{"compound": "D03 Fe₃Ge", "system": "Bi_Ge defect, 1 out of 8", "method": "PBEsol", "lattice constant a [Å]": 5.683, "mean distance from the doped site to its 8 nearest neighbours [Å]": 2.559, "change in volume per atom [%]": 2.723}
{"compound": "CoIrV₂Ge₂", "space_group": "Pm, no. 6", "method": "r²SCAN", "lattice constant a [Å]": 6.925, "lattice constant b [Å]": 3.976, "lattice constant c [Å]": 13.24}
{"compound": "orthorhombic indium monosulfide", "system": "Ga_S defect, 1 out of 16", "method": "PBEsol", "lattice constant a [Å]": 3.927, "lattice constant b [Å]": 11.44, "lattice constant c [Å]": 3.922, "mean distance from the doped site to its 3 nearest neighbours [Å]": 2.728, "change in volume per atom [%]": -4.498}
{"compound": "AlIn₅P₂As₄", "space_group": "P1, no. 1", "method": "r²SCAN", "lattice constant a [Å]": 4.216, "lattice constant b [Å]": 8.435, "lattice constant c [Å]": 9.437}
{"compound": "Y₈SiAs₄S₃", "space_group": "R-3m, no. 166", "system": "Bi_As defect (site 1 of 2), 1 out of 8", "method": "r²SCAN", "lattice constant a [Å]": 8.160, "lattice constant c [Å]": 19.92, "mean distance from the doped site to its 6 nearest neighbours [Å]": 3.020, "change in volume per atom [%]": 1.859}
{"compound": "ZnRu₄Ti₅", "space_group": "P4/mmm, no. 123", "method": "r²SCAN", "lattice constant a [Å]": 3.076, "lattice constant c [Å]": 15.39, "density [g/cm³]": 8.084, "mean distance to the nearest neighbour [Å]": 2.654, "shortest distance between two atoms [Å]": 2.639}
{"compound": "AlScN₂", "system": "(001)-oriented film, ~8 Å thick ({100} of the parent cubic lattice)", "method": "PBEsol", "lattice constant a [Å]": 3.063, "mean distance to the nearest neighbour [Å]": 1.994, "height between the outermost atoms [Å]": 6.045}
{"compound": "Al₁₂V", "space_group": "Im-3, no. 204", "method": "r²SCAN", "lattice constant a [Å]": 7.525}
{"compound": "HgCu₂SiS₂Te₂", "space_group": "C2, no. 5", "system": "Ag_Cu defect, 1 out of 8", "method": "r²SCAN", "lattice constant a [Å]": 12.39, "lattice constant b [Å]": 5.847, "lattice constant c [Å]": 5.823, "mean distance from the doped site to its 4 nearest neighbours [Å]": 2.647, "change in volume per atom [%]": 1.556}
{"compound": "GaCu₄Ge", "space_group": "Imma, no. 74", "system": "Pt_Cu defect (next to 7 Cu, 4 Ga and 1 Ge), dopant: Pt, 6.25%", "method": "r²SCAN", "remark": "doubtful: the cells may differ in a second way, such as a distortion that only some of them made, so their differences needn't come from the stated change", "lattice constant a [Å]": 4.216, "lattice constant b [Å]": 15.74, "lattice constant c [Å]": 4.746, "mean distance from the doped site to its 12 nearest neighbours [Å]": 2.650, "change in volume per atom [%]": 2.014}
{"compound": "FeNb₄P", "space_group": "P4/mcc, no. 124", "system": "Zr_Nb defect, 1 out of 16", "method": "r²SCAN", "lattice constant a [Å]": 6.095, "lattice constant c [Å]": 5.131, "mean distance from the doped site to its 15 nearest neighbours [Å]": 3.031, "change in volume per atom [%]": 1.010}
{"compound": "cooperite (platinum monosulfide)", "method": "HSE06", "lattice constant a [Å]": 3.506, "lattice constant c [Å]": 6.054, "observed": "a = 3.469, c = 6.109 Å (tetragonal, B17)"}
{"compound": "PtZnLa₂O₆", "space_group": "R-3, no. 148", "method": "r²SCAN", "lattice constant a [Å]": 5.708, "lattice constant c [Å]": 13.31}
{"compound": "YCo3O6", "space_group": "C2/m", "system": "Ir substituting for Co (site 1 of 2), 1 in 9", "method": "r²SCAN", "lattice constant a [Å]": 4.952, "lattice constant b [Å]": 8.573, "lattice constant c [Å]": 5.448, "mean distance from the doped site to its 6 nearest neighbours [Å]": 2.030, "change in volume per atom [%]": 2.360}
{"compound": "PtPd2Cu9", "space_group": "P4/mmm", "method": "r²SCAN", "lattice constant a [Å]": 3.679, "lattice constant c [Å]": 11.03}
{"compound": "MoTi₄C₅", "space_group": "R-3m, no. 166", "system": "Si_C defect (site 1 of 3), 1 out of 20", "method": "r²SCAN", "lattice constant a [Å]": 3.082, "lattice constant c [Å]": 38.01, "mean distance from the doped site to its 6 nearest neighbours [Å]": 2.325, "change in volume per atom [%]": 2.666}